{"compound": "SrMgZnGe2", "space_group": "I-4m2", "system": "(100) surface, 10.9 Å film", "method": "AM05", "remark": "doubtful: it includes the strain energy of another functional's geometry", "E_surf [J m-2]": 1.00}
{"compound": "SrSnF6", "space_group": "Fm-3m", "system": "(001) slab, 4.4 Å thick", "method": "r2SCAN+D3(BJ)", "E_vac − E_VBM [eV]": 9.11}
{"compound": "TiGaAl", "space_group": "I41/amd", "system": "zirconium replacing titanium, 1 of 8 replaced", "method": "HISS", "near-Fermi-level density of states (DOS, window half-width ≈ 0.4 eV) [states/eV per atom]": 0.295}
{"compound": "Y2Au3Ga4Al", "space_group": "C222", "system": "hafnium replacing yttrium, 1 of 6 replaced", "method": "MS1", "near-Fermi-level density of states (DOS, window half-width ≈ 0.4 eV) [states/eV per atom]": 0.341}
{"compound": "In5Al2Sb7", "space_group": "P1", "system": "neutral antimony-on-indium antisite defect (site 2 of 3), 42-atom cell, chemical potentials of the pure elements", "method": "AM05", "remark": "doubtful: it includes the strain energy of another functional's geometry", "formation energy E_f [eV]": 1.20}
{"compound": "SrIr2B2", "space_group": "Fddd", "system": "neutral vacancy on the iridium sublattice, 30-atom supercell", "method": "r2SCAN+SOC", "near-Fermi-level density of states (DOS, window half-width ≈ 0.4 eV) [states/eV per atom]": 0.227}
{"compound": "CrSCl", "space_group": "Pmmn", "system": "neutral Cu interstitial, 24-atom cell", "method": "MS-B86bl", "net spin magnetic moment per cell [μ_B]": 25, "largest on-site spin moment [μ_B]": 3.133}
{"compound": "Na3BrI2", "space_group": "I4/mmm", "method": "GGA-PBEsol", "frequency of the lowest Γ-point optical mode (negative values denote imaginary frequencies) [cm⁻¹]": 34.34, "mean clamped-ion dielectric constant": 3.298, "static refractive index n(0) averaged over directions": 1.816, "birefringence n∥ − n⊥ relative to the optic axis": -0.009}
{"compound": "WZ indium phosphide", "system": "ruthenium replacing indium, 1 of 24 replaced", "method": "PET-OMAD-S (machine-learned potential)", "substitution energy [eV]": 1.62}
{"compound": "Ag7AuCuSn2", "space_group": "Cm", "method": "WC", "remark": "doubtful: it includes the strain energy of another functional's geometry", "ΔH_mix relative to Au8CuSn2 (C2/m) and Ag8CuSn2 (C2/m) [meV/atom]": -11.44}
{"compound": "Hf2ZrN2", "space_group": "R3m", "system": "(11-20) surface, 8.0 Å film", "method": "r²SCAN", "average nearest-neighbor distance [Å]": 2.124, "extent of the slab's atomic coordinates along the surface normal [Å]": 6.449, "shortest nearest-neighbor distance [Å]": 2.010}
{"compound": "Ta5Ru", "space_group": "P4/mmm", "system": "(110) slab, 9.1 Å thick", "method": "r²SCAN", "near-Fermi-level density of states (DOS, window half-width ≈ 0.2 eV) [states/eV per atom]": 1.021}
{"compound": "Ga2Se5", "space_group": "C2/m", "system": "freestanding sheet, 2 monolayers", "method": "DFT-LDA", "calculated energy gap [eV]": 1.16}
{"compound": "RaMg2S3", "space_group": "Immm", "system": "(010) slab, 13.0 Å thick", "method": "HLE16", "E_vac − E_VBM [eV]": 5.71}
{"compound": "TiNi5Cu2", "space_group": "I4/mmm", "system": "(100) slab, 7.2 Å thick", "method": "r²SCAN", "near-Fermi-level density of states (DOS, window half-width ≈ 0.2 eV) [states/eV per atom]": 0.731}
{"compound": "LaPtSn2", "space_group": "P21/m", "system": "bismuth replacing tin (site 1 of 3), 1 of 16 replaced", "method": "PET-OMat-S (machine-learned potential)", "substitution energy [eV]": 0.54}